| crystal | symmetry | system | method | remark | work function φ [eV] |
|---|---|---|---|---|---|
| Mg-La-Ag-In compound MgLaAgIn | F-43m | (110) surface plane, d_slab = 10.3 Å | optB86b-vdW | - | 3.7 |
| NbTi2CN2(100) | I4mm | d_slab = 9.1 Å | r2SCAN+D3(BJ)-ATM | - | 3.2 |
| Sr-Ir-Rh-Ga compound SrIrRh2Ga4 | R-3m | (10-10) surface plane, d_slab = 6.1 Å | r2SCAN+SOC | - | 3.9 |
| tin platinum selenide (SnPt2Se6) | - | In_Sn in a sheet, 1 in every 4 substituted | vdW-DF-cx | - | 5.9 |
| Mo-Co compound MoCo5 | P-62m | (10-10) surface plane, d_slab = 15.1 Å | HSEsol | doubtful | 4.5 |
| magnesium lanthanum iridium oxide (MgLa2IrO6) | - | (010) film, ≈8 Å thick, O → Se substitution at the outermost O sites | PBEsol | - | 4.7 |
| Ru-Co-Ni compound RuCoNi | C2/m | (100) surface plane, d_slab = 20.9 Å | PBEsol | - | 4.7 |
| Co-Pd-Ni compound Co2Pd2Ni | R3m | (11-20) surface plane, d_slab = 3.9 Å | HSE12s | doubtful: the run may have ended in a false, metastable or unconverged electronic or spin state | 4.3 |
| Zr4IrPt | P4/mcc | (101) surface, 6.3 Å film | HSE06 | - | 3.7 |
| CaFeNiAs2 | I-4m2 | (100) surface, 4.0 Å film | WC | not the ground state | 4.4 |
| Ag-Cu compound Ag2Cu5 | R-3m | (11-20) surface plane, d_slab = 6.7 Å | EV93 | - | 3.7 |
| titanium gallium germanide (Ti2GaGe3) | - | (010) film, about 11 Å thick, orientation given in the ordered crystal's axes, with hafnium in place of the outermost titanium | r2SCAN | - | 4.6 |